DFT results

According to r²SCAN+rVV10, CsLaThGeS₂ [P3m1] has a ρ_calc of 5.73 g/cm3, an energy relative to competing phases of 56 meV per atom and an E_coh of 5.30 eV atom⁻¹.
According to r2SCAN, Li4MgO3 [R-3m] has a ρ_calc of 2.53 g/cm3, an energy relative to competing phases of 25 meV per atom and an E_coh of 4.27 eV atom⁻¹.
At the r²SCAN+rVV10 level, MgSn₅Si₄Se₁₂ [P312] shows a ρ_calc of 4.70 g/cm3, an energy relative to competing phases of 69 meV per atom and an E_coh of 3.70 eV atom⁻¹.
According to r²SCAN+rVV10, GaRuO₄ [P2₁/c] has a ρ_calc of 6.34 g/cm3, an energy relative to competing phases of 3 meV per atom and an E_coh of 5.04 eV atom⁻¹.
At the r2SCAN level, Sc₇WN₉ [P312] shows a ρ_calc of 5.25 g/cm3, an energy relative to competing phases of 70 meV per atom and an E_coh of 6.46 eV atom⁻¹.
At the r2SCAN level, NbZn₂Al [P4₂/mmc] shows a ρ_calc of 6.91 g/cm3, an energy relative to competing phases of -26 meV per atom, an E_coh of 3.56 eV atom⁻¹ and a DOS at EF of 0.23 per eV per atom.
At the r²SCAN+rVV10 level, beryllium carbonate [P4₁22] shows a ρ_calc of 2.29 g/cm3, an energy relative to competing phases of -51 meV per atom and an E_coh of 6.09 eV atom⁻¹.
At the r²SCAN+U level, ZnNi₉O₁₀ [P-1] shows a ρ_calc of 6.80 g/cm3 and an energy relative to competing phases of 13 meV per atom.